Simulation summary

non-crystalline In-Zn oxide of metal composition In:Zn = 1:2, O atom (bonded to 2 In and 2 Zn; to 1 In and 3 Zn without the defect; 2.72 Å from the defect) at an O vacancy with one H 3.9 Å away (charge -1; as H on metal; the missing O was bonded to 1 In and 3 Zn; the metals nearest to the vacant site are In at 1.7 Å, Zn at 1.8 Å, In at 2.4 Å, In at 2.5 Å and Zn at 3.2 Å) by r²SCAN (remark: such values missed their lab check; a learned potential made the glass; it may ionize in a larger cell; metals trap two of the electrons, and in HSE06 such forms are almost never as stable as charge +1; includes a lasting rearrangement of the glass; the sign means little, as η is near 1) -> ¹⁷O NMR quadrupolar coupling parameter C_Q 2.06 MHz, η_Q 0.94